* Br6Mn2Pb, nanosheet: r2SCAN+rVV10 electron affinity 3.70 eV
* Sn3P4 (space group R-3m), (11-20) surface, 8.2 Å film: HSE06 electron affinity 4.64 eV
* AuCsSSe2(001) surface (space group C2/c), 7.0 Å slab: GGA-PBEsol electron affinity 3.32 eV
* Au2KTe2Tl(11-20) surface (space group P-3m1), 11.6 Å slab: GGA-PBEsol electron affinity 3.81 eV
* Pb3SeSn2Te4(110) surface (space group I4/mmm), 12.6 Å slab: optB88-vdW electron affinity 3.83 eV
* SrGe2As2 (space group R-3m), sheet, 3 layers: HSE06 electron affinity 3.66 eV
* Bi2F8Fe(010) surface (space group C2/m), 7.3 Å slab: r²SCAN electron affinity 3.15 eV
* Br2ClIn (space group P1), nanosheet, 2-layer slab: r2SCAN+D3(BJ) electron affinity 4.16 eV